Ba4LaO5 [#79] by DFT (PBEsol) -> lowest zone-centre optic mode frequency (negative when imaginary) 89.67 cm⁻¹
Rh2Al3(10-10) slab [#164], 10.8-Å-thick slab by hybrid DFT (HSE06) (remark: doubtful) -> density of electronic states g(E) within roughly 0.2 eV on either side of the Fermi level 0.360 states/eV per atom
YNiCuSi2 [#119] by r2SCAN+rVV10 -> E_form -0.77 eV per atom
ZrPtSSe3 [#6], 2D sheet, number of layers: 3 by rVV10 -> cleavage energy 0.48 J/m2
Sb2SeTe2 [#2] by r2SCAN+D3(BJ) (remark: doubtful: the gap is so narrow that the bands may be inverted) -> electron effective mass m* 0.12 m₀
MgCdZn4P4 [#12] by DFT (r2SCAN) -> mixing energy relative to MgZn2P2 and CdZn2P2 in the P-3m1 structure 5.689 meV atom⁻¹
AuCu4Sn3 [#25], Pt(Au) defect, 1/4 substitution by r2SCAN+SOC (remark: doubtful: it includes the strain energy of another functional's geometry) -> ΔE_sub 0.19 eV
Ga5PAs2Sb2 [I-4m2], (100) surface, 6.2 Å film by r2SCAN+SOC (remark: doubtful: it includes the strain energy of another functional's geometry) -> surface energy per unit area 0.68 J/m2
Ir2AgZn9 [#123], Ni(Zn) defect (site 1 of 4), 1/36 substitution by hybrid DFT (HSE06) (remark: doubtful: it includes the strain energy of another functional's geometry) -> ΔE_sub -0.22 eV
La4SnAsS2 [P2/m] by hybrid DFT (HSE06) -> density of electronic states g(E) within roughly 0.4 eV on either side of the Fermi level 0.262 states/eV per atom
SrZrN2 [#74] by DFT-LDA (remark: doubtful: it includes the strain energy of another functional's geometry) -> E_form -1.73 eV per atom
MgCd2SSe2 [Cmc21], (010) surface, 3.6 Å film by hybrid DFT (HSE06) -> calculated band-gap energy 3.22 eV